Computed values

Ba2YCrO6 (Fm-3m)
functional: r²SCAN+U
field gradient Vzz (Ba): -2.37 ×10²¹ V/m²
field gradient's asymmetry (Ba): 0.00
quadrupole coupling size (Ba): 13.5 MHz
highest NQR line (Ba): 6.75 MHz
field gradient Vzz (Y): -0.59 ×10²¹ V/m²
field gradient's asymmetry (Y): 0.00

Sc2RhSi2 (P4/mbm)
functional: DFT (r2SCAN)
field gradient Vzz (Si): 2.35 ×10²¹ V/m²
field gradient's asymmetry (Si): 0.73

tetragonal AgCu2TiS4 (I-42m)
functional: DFT (r2SCAN)
field gradient Vzz (Ti): -3.45 ×10²¹ V/m²
field gradient's asymmetry (Ti): 0.00
quadrupole coupling size (Ti): 20.6 MHz
highest NQR line (Ti): 4.42 MHz
field gradient Vzz (S): -3.76 ×10²¹ V/m²
field gradient's asymmetry (S): 0.05

tetragonal LaPuCd2Sb2O2 (P4mm)
functional: DFT (r2SCAN)
field gradient Vzz (La): 13.0 ×10²¹ V/m²
field gradient's asymmetry (La): 0.00
quadrupole coupling size (La): 64.7 MHz
highest NQR line (La): 13.9 MHz
field gradient Vzz (Cd): 2.60 ×10²¹ V/m²
field gradient's asymmetry (Cd): 0.61

monoclinic TiP4O12 (C2/c)
functional: DFT (r2SCAN)
field gradient Vzz (Ti): -3.34 ×10²¹ V/m²
field gradient's asymmetry (Ti): 0.14
quadrupole coupling size (Ti): 19.9 MHz
highest NQR line (Ti): 4.26 MHz

trigonal LaZrNi2P2 (P-3m1)
functional: DFT (r2SCAN)
field gradient Vzz (P): -0.24 ×10²¹ V/m²
field gradient's asymmetry (P): 0.00

Pd2AuAs (Cmcm)
functional: DFT (r2SCAN)
field gradient Vzz (As): -9.45 ×10²¹ V/m²
field gradient's asymmetry (As): 0.43
quadrupole coupling size (As): 71.1 MHz
highest NQR line (As): 36.6 MHz

cubic BiIrSe (P213)
functional: DFT (r2SCAN)
field gradient Vzz (Bi): 97.7 ×10²¹ V/m²
field gradient's asymmetry (Bi): 0.00
quadrupole coupling size (Bi): 997 MHz
highest NQR line (Bi): 166 MHz
field gradient Vzz (Se): -1.34 ×10²¹ V/m²
field gradient's asymmetry (Se): 0.00

tetragonal Sr2Ag4BiSb3 (P-4m2)
functional: r²SCAN+rVV10
field gradient Vzz (Sr): 2.38 ×10²¹ V/m²
field gradient's asymmetry (Sr): 0.03
quadrupole coupling size (Sr): 17.5 MHz
highest NQR line (Sr): 2.92 MHz
field gradient Vzz (Bi): -59.6 ×10²¹ V/m²
field gradient's asymmetry (Bi): 0.00

tetragonal La9In2Ga (P4/mmm)
functional: DFT (r2SCAN)
field gradient Vzz (In): 0.71 ×10²¹ V/m²
field gradient's asymmetry (In): 0.00
quadrupole coupling size (In): 13.3 MHz
highest NQR line (In): 2.21 MHz
field gradient Vzz (Ga): -0.88 ×10²¹ V/m²
field gradient's asymmetry (Ga): 0.00

tetragonal HoPaN2Se (I4mm)
functional: DFT (r2SCAN)
field gradient Vzz (Se): -3.46 ×10²¹ V/m²
field gradient's asymmetry (Se): 0.00

triclinic Cu3MgV4O14 (P1)
functional: r²SCAN+U
field gradient Vzz (Mg): 1.47 ×10²¹ V/m²
field gradient's asymmetry (Mg): 0.36
quadrupole coupling size (Mg): 7.10 MHz
highest NQR line (Mg): 2.08 MHz

rhombohedral TiNbC2 (R-3m)
functional: DFT (r2SCAN)
field gradient Vzz (Ti): 0.56 ×10²¹ V/m²
field gradient's asymmetry (Ti): 0.00
quadrupole coupling size (Ti): 3.32 MHz
highest NQR line (Ti): 0.712 MHz
field gradient Vzz (Nb): -1.11 ×10²¹ V/m²
field gradient's asymmetry (Nb): 0.00

orthorhombic La3PdGa10 (Pmmm)
functional: DFT (r2SCAN)
field gradient Vzz (Pd): 1.13 ×10²¹ V/m²
field gradient's asymmetry (Pd): 0.52
quadrupole coupling size (Pd): 18.0 MHz
highest NQR line (Pd): 5.15 MHz

Hf4AlC2Sb (P-6m2)
functional: DFT (r2SCAN)
field gradient Vzz (Al): -5.26 ×10²¹ V/m²
field gradient's asymmetry (Al): 0.00
quadrupole coupling size (Al): 18.6 MHz
highest NQR line (Al): 5.59 MHz
field gradient Vzz (C): 0.18 ×10²¹ V/m²
field gradient's asymmetry (C): 0.00

Sc5In (Cmmm)
functional: DFT (r2SCAN)
field gradient Vzz (In): 3.71 ×10²¹ V/m²
field gradient's asymmetry (In): 0.52
quadrupole coupling size (In): 69.3 MHz
highest NQR line (In): 11.3 MHz

hexagonal SrRh3B2 (P6/mmm)
functional: DFT (r2SCAN)
field gradient Vzz (Sr): 18.1 ×10²¹ V/m²
field gradient's asymmetry (Sr): 0.00
quadrupole coupling size (Sr): 134 MHz
highest NQR line (Sr): 22.3 MHz
field gradient Vzz (Rh): -1.84 ×10²¹ V/m²
field gradient's asymmetry (Rh): 0.50

YbIn2P2 (R-3m)
functional: DFT (r2SCAN)
field gradient Vzz (In): -10.1 ×10²¹ V/m²
field gradient's asymmetry (In): 0.00
quadrupole coupling size (In): 188 MHz
highest NQR line (In): 31.4 MHz
field gradient Vzz (P): -2.36 ×10²¹ V/m²
field gradient's asymmetry (P): 0.00

trigonal holmium oxysulfide (P-3m1)
functional: DFT (r2SCAN)
field gradient Vzz (O): -1.63 ×10²¹ V/m²
field gradient's asymmetry (O): 0.00
quadrupole coupling size (O): 1.01 MHz
highest NQR line (O): 0.302 MHz
field gradient Vzz (S): 1.72 ×10²¹ V/m²
field gradient's asymmetry (S): 0.00

triclinic C8H13Cl2N5O4Zn (P-1)
functional: r²SCAN+rVV10
field gradient Vzz (Zn): 2.72 ×10²¹ V/m²
field gradient's asymmetry (Zn): 0.07
quadrupole coupling size (Zn): 8.03 MHz
highest NQR line (Zn): 2.41 MHz

tetragonal Ti2WRu (P4/mmm)
functional: DFT (r2SCAN)
field gradient Vzz (Ti): 0.07 ×10²¹ V/m²
field gradient's asymmetry (Ti): 0.00
quadrupole coupling size (Ti): 0.424 MHz
highest NQR line (Ti): 0.091 MHz
field gradient Vzz (W): 12.7 ×10²¹ V/m²
field gradient's asymmetry (W): 0.00

orthorhombic MgCoGe (Pnma)
functional: DFT (r2SCAN)
field gradient Vzz (Mg): -1.15 ×10²¹ V/m²
field gradient's asymmetry (Mg): 0.23
quadrupole coupling size (Mg): 5.55 MHz
highest NQR line (Mg): 1.65 MHz
field gradient Vzz (Co): 2.43 ×10²¹ V/m²
field gradient's asymmetry (Co): 0.39

orthorhombic TbNiGa2 (Cmcm)
functional: DFT (r2SCAN)
field gradient Vzz (Ni): 3.35 ×10²¹ V/m²
field gradient's asymmetry (Ni): 0.63
quadrupole coupling size (Ni): 13.1 MHz
highest NQR line (Ni): 6.97 MHz
field gradient Vzz (Ga): 6.63 ×10²¹ V/m²
field gradient's asymmetry (Ga): 0.09

rhombohedral Mg2InIrO6 (R3)
functional: DFT (r2SCAN)
field gradient Vzz (In): 6.52 ×10²¹ V/m²
field gradient's asymmetry (In): 0.33
quadrupole coupling size (In): 122 MHz
highest NQR line (In): 20.1 MHz